Computed values

Compound; Space group; Case; Functional; Remark; Calculated band gap [eV]; expt.
LiY2AuO2Te2; P-4m2; -; HISS; -; 1.66; -
Hf2IrRh; Fm-3m; -; HSE06; -; 0.00; -
ordered ZnS0.6Te0.4; C2; +3% uniaxial strain along [010], other dimensions held; r²SCAN+SOC; -; 1.69; -
Na2CuAs; Cmcm; +1% uniaxial strain along [001]; HSE06; -; 1.26; -
Ta2O5; Pmmn; -2% biaxial strain in the (001) plane; HSE06; -; 4.16; unstrained Ta2O5 (phase not stated): band gap = 3.9 eV
Ga2AlB2P5; Cm; on the lattice of Ga2AlB2As5; r²SCAN+D3(BJ); -; 1.17; -
MoSTe; R3m; +1% biaxial strain in the (0001) plane; r²SCAN+D3(BJ); -; 0.53; -
Mg6Ti2NbPb3; C2/m; -; PBEsol+DMFT; -; 0.00; -
Cu2ZnSnS2Se2; C2; -; PBEsol; -; 0.00; -
Pb3Mg2S5; R-3m; -; rSCAN; -; 0.80; -
PbHgSeTe; P3m1; -; r²SCANh; -; 0.42; -
Zr2AuAg; Pmm2; -; HSE12s+SOC; -; 0.00; -
ordered Mg0.25Zn0.75Se0.5Te0.5; Cm; -; HSE06; -; 1.87; -
Zr6ScGa2N3; C2/m; -; HSEsol; -; 0.00; -
Li3PS4; I-42m; on the lattice of Li3PSe4; LDA; -; 2.68; -
tau-MnAl; P4/mmm; +1% uniaxial strain along [100]; r²SCAN+SOC; -; 0.00; -
Mg2Al2Te4Se; P-3m1; -; vdW-DF2; -; 0.55; -
CsAuO; Cmcm; -; HSE06; -; 2.71; -
LiCdAs; P6_3mc; -; SCAN; doubtful: the gap is so narrow that the bands may be crossed or inverted; 0.03; -
PbO2; Pnnm; at 4.5 GPa; HSE06; -; 0.47; PbO2 (β, P42/mnm) at ambient pressure: optical gap = 1.7 eV
TiRuAl2; I-4m2; -; PBEsol; -; 0.49; -
Li6OTe2; P-3m1; -; PBEsol+D4; -; 1.50; -
TaNiCu2; P4mm; -; HSE06; -; 0.00; -
GaAl2P2As; P3m1; +2% uniaxial strain along [11-20], other dimensions held; ωB97X; -; 6.53; -